Calculated properties

Cs7SbTe2 (Cmc21, no. 36) by r2SCAN+rVV10 => net magnetic moment μ 0.00 Bohr magnetons per atom
RhGaBa2Se5 (P-1, no. 2) by DFT-r2SCAN => compression modulus 34 GPa
Ta2MgO4 (Pnnm, no. 58) by G0W0 from r2SCAN (with r2SCAN's spin-orbit coupling added) => theoretical lowest direct energy gap at the G0W0 level including spin–orbit interaction 2.50 eV, lowest direct bandgap relative to the fundamental bandgap (one-shot GW with spin-orbit interaction) 0.07 eV
CuLuBaS3 (Cmcm, no. 63) by DFT-r2SCAN => compression modulus 62 GPa